Calculations on Mn incorporated on the Si sublattice (MnSi) in 4H-SiC (4H phase, -1 charge state, spin-2 state, on the Si k site, near-Cs symmetry) with DD-PBE0 on HSE06 geometries yield a combined contribution of all carbon atoms to the net spin magnetisation of 0.06 electrons, a combined contribution of all manganese atoms to the net spin magnetisation of 3.69 electrons and a combined contribution of all silicon atoms to the net spin magnetisation of 0.25 electrons.